Crystal & Case & Method & Ir–P interatomic distance [Å] \\
\hline
gaseous Ir(PMe3)⁺ & triplet, cation of: (trimethylphosphine)iridium & ωB97X-D3(BJ) & 2.211 \\